First-principles data

an O vacancy with added N near the interface of Al2O3 on Al0.25Ga0.75N(0001), 1.1 Å into the amorphous Al2O3 from interface 2, the N face, (000-1), of Al0.25Ga0.75N against Al2O3 / r2SCAN (remark: one site in one model; shallow levels aren't counted) / stable charge state at the VBM of Al₀.₂₅Ga₀.₇₅N 1 e / stable charge state for the Fermi level at the Al₀.₂₅Ga₀.₇₅N conduction band minimum -1 e